Computed values

Q: What does rev-vdW-DF2 give for the transition state of oxygen in-diffusion at the Al–Ir-terminated IrAl(110) surface (most weakly bound O adatom at a coverage of 5.9 atoms/nm² (3 per cell), the rest remaining adsorbed, between its most stable surface site and its most stable subsurface site within 2.15 Å of the surface) (remark: the saddle leads to a state with another adatom moved)?
A: The h_O above the clean-surface top atomic plane is -0.90 Å, the O–Ir NN distance is 2.11 Å, the distance from O to its nearest O neighbor in the adlayer is 2.57 Å and the AIM atomic charge q_O is -1.32 e.

Task: estimate the rev-vdW-DF2 result for atomic O on the ferromagnetically ordered Ni(100) surface (O at its most stable site, 1.8 atoms/nm²).
Answer: h_O above the clean-surface top atomic plane 0.90 Å, O–Ni NN distance 1.94 Å, AIM atomic charge q_O -0.91 e and change in the slab's total magnetization -0.2 Bohr magnetons

Task: estimate the rev-vdW-DF2 result for atomic O on the Ru/Si-terminated CsCl-type RuSi(110) surface (O coverage 9.6 atoms/nm² (7 per cell), most weakly bound adatom at its most stable site, the rest staying adsorbed) (remark: the layer reconstructs the surface, and other reconstructions may be lower; metastable, as a structure with another adatom moved lies lower).
Answer: h_O above the clean-surface top atomic plane 0.75 Å, O–Si NN distance 1.67 Å, O–Ru NN distance 2.01 Å, distance from O to its nearest O neighbor in the adlayer 2.55 Å and AIM atomic charge q_O -1.22 e

Task: estimate the rev-vdW-DF2 result for the transition state for diffusion of O into the Mo/Si-terminated tetragonal MoSi2(110) surface (9.3 oxygen atoms per square nanometre adsorbed (5 per cell), the most weakly bound one between its most stable site up to 2.15 Å deep and its most stable site 2.15 to 4.3 Å deep, the others staying on the surface) (remark: the saddle leads to a state with a displaced host atom).
Answer: h_O above the clean-surface top atomic plane -1.93 Å, O–Si NN distance 1.68 Å, O–Mo NN distance 2.07 Å, distance from O to its nearest O neighbor in the adlayer 3.62 Å and AIM atomic charge q_O -1.56 e

Task: estimate the rev-vdW-DF2 result for atomic O on the Si/Ti-terminated C54-TiSi2(131) surface (axes a < b < c, the most weakly bound atom of an adsorbed layer of 5.4 O atoms/nm² (4 per cell), with the others left on the surface, most stable site).
Answer: h_O above the clean-surface top atomic plane 1.22 Å, O–Si NN distance 1.67 Å, O–Ti NN distance 1.89 Å, distance from O to its nearest O neighbor in the adlayer 2.83 Å and AIM atomic charge q_O -1.34 e

Task: estimate the rev-vdW-DF2 result for an interstitial O atom beneath the Ru(10-11) surface (O coverage 15.1 atoms/nm² (10 per cell), most weakly bound atom at its most stable site 2.15–4.3 Å below the surface, the rest staying adsorbed).
Answer: h_O above the clean-surface top atomic plane -3.18 Å, O–Ru NN distance 1.90 Å, distance from O to its nearest O neighbor in the adlayer 4.61 Å and AIM atomic charge q_O -0.92 e

Q: What does rev-vdW-DF2 give for the transition state for diffusion of O into the Si/Ti-terminated TiSi(210) surface (axes b < c < a, the most weakly bound atom of an adsorbed layer of 5.1 O atoms/nm² (5 per cell), with the others left on the surface, between its most stable site on the surface and that up to 2.15 Å deep) (remark: the saddle leads to a state with a displaced host atom)?
A: The h_O above the clean-surface top atomic plane is -1.24 Å, the O–Ti NN distance is 1.99 Å, the O–Si NN distance is 2.02 Å, the distance from O to its nearest O neighbor in the adlayer is 3.20 Å and the AIM atomic charge q_O is -1.37 e.

Task: estimate the rev-vdW-DF2 result for atomic oxygen incorporated interstitially just below the Sc-terminated (010) facet of ScSi (axes c < a < b, the most weakly bound atom of an adsorbed layer of 5.2 O atoms/nm² (3 per cell), with the others left on the surface, most stable site 2.15 to 4.3 Å deep) (remark: metastable, as a structure with a displaced host atom lies lower).
Answer: h_O above the clean-surface top atomic plane -3.89 Å, O–Sc NN distance 2.12 Å, O–Si NN distance 2.48 Å, distance from O to its nearest O neighbor in the adlayer 5.26 Å and AIM atomic charge q_O -1.34 e

Task: estimate the rev-vdW-DF2 result for the saddle point for O migration into the Cu(100) surface (most weakly bound O adatom at a coverage of 5.1 atoms/nm² (3 per cell), the rest remaining adsorbed, between its most stable surface site and its most stable subsurface site within 2.15 Å of the surface).
Answer: h_O above the clean-surface top atomic plane -0.66 Å, O–Cu NN distance 1.94 Å, distance from O to its nearest O neighbor in the adlayer 2.77 Å and AIM atomic charge q_O -1.01 e